Calculated properties

Ba2MgO3 (C2/c), (001) surface, 18.7 Å film
functional: r2SCAN+D3(BJ)
ionization energy: 4.29 eV

WHfTe4 (Cm, no. 8)
functional: DFT-HSE06
computed band gap: 0.00 eV

CuGaAl (P4/nmm, no. 129), (100)-oriented surface, 16.3 Å thin film
functional: r2SCAN+D3(BJ)
surface energy: 1.53 J/m²

LiSnBr3 (Cmc21), sheet, 1 layer
functional: MS2
computed band gap: 2.99 eV